DFT results

Compound & Space group & Functional & Remark & Result \\
\hline
tetragonal HfFe4Al8 & I4/mmm & r2SCAN & metallic, and in good metals electrons carry most of the heat & electronic thermal conductivity by Wiedemann Franz at 300 K (PBEsol) 37 W/(m K); bulk over shear modulus 1.38; longitudinal sound speed 6.78 km/s; transverse sound speed 4.12 km/s; mean sound speed 4.55 km/s; Debye temperature 563 K; minimum lattice thermal conductivity 1.4 W/(m K) \\
rhombohedral LaCo2 & R3m & r2SCAN & - & nearest neighbours (Co–Co) 2.47 Å; nearest neighbours (La–Co) 2.93 Å \\
orthorhombic Au3Zn2 & Fdd2 & r2SCAN & - & resistivity times mean free path along worst axis 14.7 ×10⁻¹⁶ Ω m² \\
tetragonal MnFePt6 & P4/mmm & r2SCAN & - & nearest neighbours (Fe–Pt) 2.74 Å; nearest neighbours (Pt–Pt) 2.74 Å; nearest neighbours (Mn–Pt) 2.75 Å \\
monoclinic TiRhSi & P21/m & r2SCAN & - & reflectance (450 nm) 53 %; reflectance (550 nm) 57 %; reflectance (633 nm) 57 %; reflectance (650 nm) 57 % \\
orthorhombic ScZrSi2 & Amm2 & r2SCAN & - & mean Bader charge (Sc) 1.47 e; mean Bader charge (Zr) 1.32 e; mean Bader charge (Si) -1.39 e \\
monoclinic K3Ca2NpO6 & C2/m & r2SCAN & - & volume 16.0 Å³ per atom \\
orthorhombic Pd2PtAg5 & Pbam & r2SCAN & - & reflectance (450 nm) 50 %; reflectance (550 nm) 55 %; reflectance (633 nm) 60 %; reflectance (650 nm) 61 % \\
C11H11N5O5 & P-1 & r2SCAN+SOC & - & r2SCAN gap with the coupling 1.31 eV \\
monoclinic Cs6Ho21S34Cl & C2/m & r2SCAN+rVV10 & 4f levels left out & calculated band gap 2.20 eV \\
Ca10VO4(PO4)5F2 & Pm & r2SCAN & - & electrons per atom (filled shells, V 3d) 3.0; band centre from the valence band top (filled shells, V 3d) -3.02 eV; electrons per atom (filled shells, P 3p) 1.0; band centre from the valence band top (filled shells, P 3p) -4.62 eV; electrons per atom (filled shells, O 2p) 5.1; band centre from the valence band top (filled shells, O 2p) -2.21 eV \\
tetragonal Ba2Pt4Ga3Sn & P-4m2 & r2SCAN & - & calculated band gap with spin-orbit coupling 0.00 eV \\
triclinic NbS2Br2 & P-1 & HSE06 & - & calculated band gap 2.43 eV \\
orthorhombic YMn6Al6 & Imm2 & r2SCAN & - & bulk modulus 88 GPa \\
trigonal BaCoIO6 & P312 & r2SCAN & - & distance to the next valence band 0.03 eV \\
orthorhombic Y2RhZn & Amm2 & r2SCAN & - & volume 22.3 Å³ per atom \\